Calculated properties

When a 2D slab of 3R-Lu2CCl2 (2L) is calculated with PBEsol+D3(BJ), the hole conductivity effective mass (directional harmonic mean) is 0.683 mₑ. When InBi4Te7 (P-3m1) is calculated with r²SCAN+D3(BJ), the formation enthalpy is -0.3 eV atom⁻¹.